{"formula": "BeZn3Al4Sb4Te4", "sg": "Pm", "xc": "hybrid DFT (HSE06)", "birefringence at 248 nm on HSE06's bands": 0.234, "refractive index at 248 nm on HSE06's bands": 2.95}
{"formula": "orthorhombic Ca3PdP2", "sg": "Pnma, no. 62", "xc": "hybrid DFT (HSE06)", "birefringence at 248 nm on HSE06's bands": 0.137, "refractive index at 248 nm on HSE06's bands": 1.96}